Calculations on the band of the symmetric N-C stretch of CH3 bonded to N (mixed with the rock of CH3 bonded to N; 2 modes per cell) at the reacting site after the step O-H* + HfCp(NMe2)3 → O-Hf(C5H5)(NMe2)2* + HNMe2 on α-cristobalite SiO2(101) surface with 4.9 single silanol groups per nm² (1.6 nm² cell) with PBEsol (remark: the product may have lower forms) yield a ⟨d⟩ of the stretching bonds of 1.457 Å.